Calculated properties

Formula & Space group & Case & Functional & Result \\
\hline
MgCr$_{3}$VTe$_{8}$ & R3m & - & PBEsol+DMFT & highest long-lived on-site d-electron moment in the paramagnetic (PM) phase 3.379 μB; instantaneous d-shell moment (maximum over sites) 3.591 μB \\
Ti$_{2}$V$_{2}$CN$_{3}$ & Cmmm & uniaxially strained by +3.6% along [001], zero transverse strain & PBEsol+DMFT & highest long-lived on-site d-electron moment in the paramagnetic (PM) phase 0.399 μB; instantaneous d-shell moment (maximum over sites) 1.816 μB; quasiparticle mass enhancement 1.438 \\
Ba2CoZnN2 & Pmmm & - & PBEsol+DMFT & highest long-lived on-site d-electron moment in the paramagnetic (PM) phase 1.455 μB; instantaneous d-shell moment (maximum over sites) 1.886 μB; quasiparticle mass enhancement 5.864 \\
Ti$_{4}$InN$_{2}$S & P-6m2 & - & PBEsol+DMFT & highest long-lived on-site d-electron moment in the paramagnetic (PM) phase 0.121 μB; instantaneous d-shell moment (maximum over sites) 1.554 μB; quasiparticle mass enhancement 1.199 \\
Pt$_{2}$Cu$_{2}$Mn & R-3m & same cell size and shape as Pt$_{2}$Cu$_{2}$Al & PBEsol+DMFT & highest long-lived on-site d-electron moment in the paramagnetic (PM) phase 3.644 μB; instantaneous d-shell moment (maximum over sites) 3.781 μB \\
H8Fe3P2O12 & P21/c & - & PBEsol+DMFT & highest long-lived on-site d-electron moment in the paramagnetic (PM) phase 3.879 μB; instantaneous d-shell moment (maximum over sites) 3.894 μB \\
delafossite-type CuNbN$_{2}$ & - & - & PBEsol+DMFT & highest long-lived on-site d-electron moment in the paramagnetic (PM) phase 0.000 μB; instantaneous d-shell moment (maximum over sites) 1.481 μB \\
Ru$_{5}$Pt$_{3}$ & C2/m & same cell size and shape as Fe$_{5}$Pt$_{3}$ & PBEsol+DMFT & highest long-lived on-site d-electron moment in the paramagnetic (PM) phase 0.129 μB; instantaneous d-shell moment (maximum over sites) 1.575 μB; quasiparticle mass enhancement 1.163 \\